First-principles data

* rhombohedral technetium nitride Tc3N2 [R-3m]: r²SCAN theoretical band gap 0.00 eV
* monoclinic Mg2GaO2(BO3) [P2/m]: r²SCAN volume per atom 9.5 Å³ per atom